DFT results

Q: What does r²SCAN+rVV10 give for an unsupported (010) thin film of β-phase (C2/m) Ga₂O₃ with a thickness of 10 cation layers (hkl in the 12.2 × 3.0 × 5.8 Å cell setting, 7 HF/69 Å² adsorbed on each face) (remark: not checked against measurements)?
A: The mean bond length in cation layer 1 (counted from the surface, mean of both faces) is 1.934 Å, the mean bond length in cation layer 2 (counted from the surface, mean of both faces) is 1.919 Å, the mean bond length in cation layer 3 (counted from the surface, mean of both faces) is 1.930 Å, the mean bond length in cation layer 4 (counted from the surface, mean of both faces) is 1.928 Å and the mean bond length in cation layer 5 (counted from the surface, mean of both faces) is 1.930 Å.

Task: estimate the harmonic transition-state theory on rev-vdW-DF2 result for the dissociation of SiF₃I* into SiF₂I* and F* on Si-terminated hexagonal MoSi₂(10-11) (remark: this method missed its lab check on barriers; a lower path, on which other bonds change too, may exist; further bonds break past the saddle).
Answer: log10 of the forward rate constant in s⁻¹ (200 °C) 0.8, log10 of the forward rate constant in s⁻¹ (300 °C) 2.8, log10 of the forward rate constant in s⁻¹ (400 °C) 4.2, log10 of the backward rate constant in s⁻¹ (300 °C, per site at unit coverages) -2.9 and log10 of the reaction probability per collision from the gas (300 °C) -10.7

Task: estimate the PBEsol result for Au substituting for Si at the Σ7 (321)[-111] symmetric tilt grain boundary in diamond-cubic Si (q = 0, areal solute density of 1 per 1.66 nm²) (remark: not checked against measurements).
Answer: segregation energy from a substitutional site in bulk Si (negative if bound) (most stable site) -0.95 eV

Q: What does transition-state theory on optB88-vdW//r²SCAN+rVV10 give for the reaction Hf(OtBu)4 → C16H35HfO4* + H* (by C-H scission; Hf(OtBu)4 = tetrakis(tert-butoxo)hafnium) at a full inhibitor layer of acetylacetone (enol) (bound by Hacac → C5H7O2* + ½ H2; 2.7 per nm²), less one molecule per cell, on Cu(111) (clean surface) (10 Pa gas pressure, 1.48 nm² cell) (remark: not checked against measurements; assumes that the H is carried off; the inhibitors move aside, over an unknown barrier; with estimated vibrations)?
A: The log10 of the net rate per site in s⁻¹, ignoring competing reactions (150 °C) is -7.0, the log10 of the net rate per site in s⁻¹, ignoring competing reactions (250 °C) is -6.8 and the log10 of the net rate per site in s⁻¹, ignoring competing reactions (350 °C) is -6.5.

Q: What does HSE06 on r²SCAN geometries give for a Ga atom (bonded to 4 O; 3.03 Å from the defect) at an O vacancy holding one H (charge -1; as H on metal; the missing O was bonded to 2 In and 2 Zn; nearest metals Zn at 1.7 Å, Zn at 1.9 Å, In at 2.7 Å, In at 2.7 Å and Ga at 3.2 Å) in a-InGaZnO₄ cooled at a rate of 270 × 10¹² K/s (remark: such values missed their lab check; a learned potential made the glass; metals trap two of the electrons, and in HSE06 such forms are almost never as stable as charge +1; includes a lasting rearrangement of the glass)?
A: The quadrupole coupling C_Q of ⁷¹Ga is 15.0 MHz.

Task: estimate the r²SCAN+rVV10 result for an isolated slab with 5 metal-atom layers built from bulk antipolar Pbca ZrO₂ in the (011) orientation (Miller indices referred to a 10.1 × 5.3 × 5.1 Å cell, clean surface) (remark: not checked against measurements).
Answer: surface stress along the cell's 7.32 Å edge (positive if tensile) 5.73 N/m, surface stress perpendicular to the cell's 7.32 Å edge (positive if tensile) -0.78 N/m and magnitude of the shear surface stress along the cell's 7.32 Å edge 0.02 N/m

Task: estimate the PBE0-D3(BJ)//ωB97X-D3(BJ) result for the gas-phase dissociative ionization e⁻ + SnEt3 → SnEt2 + C2H5⁺ + 2 e⁻ (remark: not checked against measurements).
Answer: thermochemical threshold energy at 0 K 9.69 eV

Q: What does harmonic transition-state theory on rev-vdW-DF2 give for the reaction AlF* + H* → Al* + HF* on Mo(111) (remark: this method missed its lab check on barriers)?
A: The log10 of the forward rate constant in s⁻¹ (200 °C, per site at unit coverages) is -8.4, the log10 of the forward rate constant in s⁻¹ (300 °C, per site at unit coverages) is -4.5, the log10 of the forward rate constant in s⁻¹ (400 °C, per site at unit coverages) is -1.9 and the log10 of the backward rate constant in s⁻¹ (300 °C, per site at unit coverages) is 10.0.

Task: estimate the ωB97M-V//ωB97X-D3(BJ) result for the gas-phase dissociation MoCl3(PMe3)⁺ → MoCl2(PMe3)⁺ + Cl (remark: not checked against measurements).
Answer: dissociation energy at 0 K 3.84 eV

Q: What does r²SCAN give for substitutional Y on the Hf site (YHf) in HfO₄Zr (space group Pc) (M_tot = 1 μ_B at q = 0, M_tot = 0 μ_B at q = -1) (remark: the same atoms are lower as another defect; from an extrapolated curve; such barriers missed their lab check, and real ones can be far lower)?
A: The classical capture barrier from the configuration-coordinate curves (electron capture at charge 0) is 1.90 eV.

Task: estimate the optB88-vdW//rev-vdW-DF2 result for the reaction Rh(acac)(CO)2(g) + 1/2 SiH4(g) → Rh(s) + 1/2 SiH3OC(CH3)(CHC(CH3)(O))(g) + 2 CHCOH(g) + 1/2 CO2(g) (acac: acetylacetonate) (remark: this method missed its lab check, putting depositions too far uphill).
Answer: electronic reaction energy 4.95 eV, reaction free energy with each gas at 1 bar (200 °C) 3.62 eV, reaction free energy with each gas at 1 bar (300 °C) 3.37 eV and reaction free energy with each gas at 1 bar (400 °C) 3.11 eV

Q: What does LC-ωPBE-D3(BJ)/SMD//B3LYP-D4 give for the aqueous cleavage of the B-O bond of B(OH)2-OSi(OH)3 (a cluster model of borosilicate glass) by water (3 further explicit waters, in pure water, an alternative to the lowest path found, associative path) (remark: this method missed its lab check)?
A: The Gibbs energy barrier at 25 °C (largest rise from the reactants or any minimum reached first) is 54.2 kJ/mol.

Q: What does LDA on rescaled PBEsol geometries give for the step along [1-10] on the (110) surface of Ta (space group Im-3m) (non-reconstructed (9 9 -2) vicinal slab, 1 ML step height, 14.8 Å terrace width) (remark: the same calculation in r2SCAN+rVV10 missed its lab check)?
A: The step formation energy per period is 925 meV and the step formation energy per length is 200.6 meV/Å.

Q: What does LAK on r²SCAN geometries give for an In atom (bonded to 5 O and 1 H; to 6 O without the defect; 2.44 Å from the defect) at an O vacancy holding one H (charge +1; as H on metal; the missing O was bonded to 3 In and 1 Zn; nearest metals In at 2.0 Å, In at 2.3 Å, In at 2.5 Å, Zn at 2.6 Å and Zn at 2.6 Å) in amorphous In-Zn oxide (In:Zn = 1:1) (remark: such values missed their lab check, which had only other elements; a learned potential made the glass)?
A: The quadrupole coupling C_Q of ¹¹⁵In is -354 MHz.

Q: What does r²SCAN+rVV10//rev-vdW-DF2 give for the reaction Al(N(CH3)2)2I* → Al(N(CH3)2)I* + N(CH3)2* on Al-terminated γ-TiAl(110) (remark: this method puts whole depositions too far uphill; the slab's lower magnetic state isn't used)?
A: The reaction energy (each species adsorbed separately) is 0.08 eV.

Q: What does r²SCAN give for non-polar orthorhombic (Pbcn) HfO2 with N on 3.12% of the anion sites and compensating vacancies on 1.56% of the O sites (relaxed lattice, Hf₃₂O₆₁N₂ simulation cell) (remark: not checked against measurements)?
A: The shortest edge of the pseudocubic cell is 4.917 Å, the middle edge of the pseudocubic cell is 5.228 Å and the longest edge of the pseudocubic cell is 5.731 Å.

Q: What does rev-vdW-DF2 give for a substitutional Mg impurity at a lattice site 4.5 Å beneath the (111) surface of Pd (remark: this method missed its lab check on pure metals)?
A: The substitution energy (Mg taken from solid Mg, Pd returned to solid Pd) is -2.17 eV.

Q: What does r²SCAN-D4//ωB97X-D3(BJ) give for the gas-phase dissociative electron attachment e⁻ + MoO2Cl → MoOCl + O⁻ (remark: not checked against measurements)?
A: The thermochemical threshold energy at 0 K is 4.98 eV.

Task: estimate the r²SCAN result for the Sn-N pair (SnGe–NGe) in diamond-cubic Ge (experimental lattice constants, q = +1).
Answer: Bader charge of Ge (mean over 3 atoms 2.7 Å from the defect's centre) 0.37 e, Bader charge of Ge (mean over 3 atoms 3.3 Å from the defect's centre) -0.10 e, Bader charge of Ge (mean over 5 atoms 4.0 Å from the defect's centre) -0.01 e and Bader charge of Ge (mean over 3 atoms 4.8 Å from the defect's centre) -0.01 e

Task: estimate the PBE0-D3(BJ) result for the gas-phase reaction V(NtBu)(OtBu)3 → V(NtBu)(OH)(OtBu)2 + Me2C=CH2 (remark: not checked against measurements).
Answer: reaction enthalpy at 298 K 80.6 kJ/mol and reaction entropy at 298 K and 1 bar 205 J/(mol K)

Q: What does CCSD(T)//ωB97X-D3(BJ) give for the gas-phase EI fragmentation PtI₂ + e⁻ → [PtI]⁺ + I + 2e⁻ (remark: not checked against measurements; includes a large, rough spin-orbit shift)?
A: The thermochemical threshold energy at 0 K is 11.33 eV.

Q: What does HSE06 give for an adatom of O on free-standing monolayer WS2 (2H) under 2% biaxial tension (remark: not checked against measurements)?
A: The formation energy when neutral (from O2 gas) is -0.24 eV.

Task: estimate the rev-vdW-DF2 result for AlF* on Al/Ir-terminated IrAl(110) (slab cell with a surface area of 1.02 nm²) (remark: not checked against measurements).
Answer: mean adsorption energy per adsorbate (negative if bound) (1.0 per nm²) -3.17 eV, mean adsorption energy per adsorbate (negative if bound) (3.9 per nm²) -3.12 eV, mean adsorption energy per adsorbate (negative if bound) (5.9 per nm²) -3.09 eV, mean adsorption energy per adsorbate (negative if bound) (7.8 per nm²) -2.99 eV, mean adsorption energy per adsorbate (negative if bound) (9.8 per nm²) -2.87 eV and mean adsorption energy per adsorbate (negative if bound) (10.8 per nm²) -2.74 eV

Task: estimate the HSE06 result for Sn on Te's site in alpha-GeTe (space group R3m) (remark: spin-orbit coupling matters here, and is left out; may be too deep; a charge may not be stable; this method missed its lab check).
Answer: transition level above valence band (0/-1) 0.02 eV, transition level below conduction band (0/-1) 0.71 eV, transition level above valence band (-1/-2) 0.02 eV and transition level below conduction band (-1/-2) 0.71 eV

Q: What does ωB97M-V/SMD//B3LYP-D4 with no outer waters give for aqueous-phase [Cu(C₂H₃N₃)(H₂O)₅]2+ (octahedral, doublet, ligand bound by 1 ring N, protonated at ring N; ligand, in any protonation state: 1,2,4-triazole)?
A: The Wiberg bond order from Cu to the ligand's ring N is 0.27, the lowest Wiberg bond order from Cu to water is 0.07 and the highest Wiberg bond order from Cu to water is 0.17.

Q: What does r²SCAN give for oxygen interstitial (O_i) in amorphous In-Zn oxide with In:Zn = 5:1 (charge -2, as an oxide ion, with O bonded to In at 2.08 Å, In at 2.20 Å, In at 2.26 Å, In at 2.27 Å) (remark: a learned potential made the glass)?
A: The highest harmonic wavenumber of the defect's atoms, with the host held is 529 cm-1 and the Bader charge of that O is -1.28 e.

Q: What does rev-vdW-DF2 give for subsurface interstitial F under the Al/Co-terminated CoAl(110) surface (1.5 F atoms/nm², most stable site 2.15 to 4.3 Å deep)?
A: The height of F above the clean surface's top atoms is -2.24 Å, the distance from F to the nearest Co is 1.88 Å, the distance from F to the nearest Al is 1.91 Å and the Bader charge of F is -0.99 e.

Task: estimate the transition-state theory on optB88-vdW//r²SCAN+rVV10 result for the reaction AlMe3 → AlMe2* + Me* (AlMe3 = trimethylaluminium) at a full inhibitor layer of (dimethylamino)trimethylsilane (bound by SiMe3(NMe2) → SiC5H14N* + ½ H2; 2.0 per nm²), less one molecule per cell, on W(110) (clean surface) (10 Pa gas pressure, 1.48 nm² cell) (remark: not checked against measurements; with estimated vibrations).
Answer: log10 of the rate constant of the reaction from the adsorbed state in s⁻¹ (250 °C) 12.1

Task: estimate the PBEsol + Boltzmann transport with a constant mean free path result for epsilon-AuSn₂ (r²SCAN geometry, a < b < c setting) (remark: the same calculation in r2SCAN missed its lab check; the mean Hall coefficient's sign depends on the scattering that is assumed).
Answer: ordinary weak-field Hall coefficient at 295 K (negative if electron-like) (field along a) 9.04 ×10⁻¹⁰ m³/C, ordinary weak-field Hall coefficient at 295 K (negative if electron-like) (field along b) 1.37 ×10⁻¹⁰ m³/C, ordinary weak-field Hall coefficient at 295 K (negative if electron-like) (field along c) -3.68 ×10⁻¹⁰ m³/C and ordinary weak-field Hall coefficient at 295 K (negative if electron-like) (averaged over directions) 2.24 ×10⁻¹⁰ m³/C

Q: What does scalar-relativistic LDA give for an isolated pair of neutral Xe and Os atoms (lowest electronic state found, relative to the separate atoms) (remark: not checked against measurements; lacks spin-orbit coupling, which matters here)?
A: The interaction energy (1.2 Å apart) is 136.0 eV, the interaction energy (1.3 Å apart) is 88.45 eV, the interaction energy (1.4 Å apart) is 57.32 eV, the interaction energy (1.5 Å apart) is 37.13 eV, the interaction energy (1.6 Å apart) is 23.97 eV and the interaction energy (1.8 Å apart) is 9.607 eV.

Task: estimate the rev-vdW-DF2 result for one Cl-for-Si substitution 6.1 Å deep in CoSi₂(111) with Si termination.
Answer: height of Cl above the clean surface's top atoms -5.95 Å, displacement of Cl from the lattice site 0.15 Å, distance from Cl to the nearest Co 2.28 Å, distance from Cl to the nearest Si 2.75 Å, Bader charge of Cl -0.50 e and largest displacement of a host atom 0.17 Å

Task: estimate the DD-PBE0 result for one added water molecule (whole or as two hydroxyls) in amorphous Ga-Zn oxide (Ga:Zn = 5:1) (at a site beside a void where it rests at charge 0 as two hydroxyls, with O bonded to Ga at 1.93 Å, Ga at 2.10 Å, and O bonded to Ga at 1.90 Å, Ga at 1.97 Å) (remark: a learned potential made the glass; not checked against measurements, and a related check on crystals missed; one site in one model).
Answer: energy as two hydroxyls less that as the whole molecule -0.03 eV